Calculated properties

Task: estimate the PBEsol Born charges result for the cell's unreacted O-H bonds (3, held in place) around the step O-SiHCl2* + H2O → O-SiHCl(OH)* + HCl (earlier: SiHCl3 binds at O-H and loses Cl as HCl) on OH-terminated amorphous SiO2 (4.1 OH nm⁻²) (1.5 nm² supercell) (remark: not checked against measurements; one small patch, and a learned potential made the glass; rough, from few k-points).
Answer: total integrated IR intensity of their stretching bands before the step (out-of-plane polarization) 58 km/mol

Task: estimate the PBEsol Born charges result for the cell's unreacted Si-H bonds (6, held in place) around the step Si-H* + SiMe3Cl → Si-SiMe3* + HCl on (2×1)-reconstructed Si(100) surface with each dimer atom capped by a single H (1.2 nm² supercell) (remark: not checked against measurements; rough, from few k-points).
Answer: total integrated IR intensity of their stretching bands before the step (out-of-plane polarization) 81 km/mol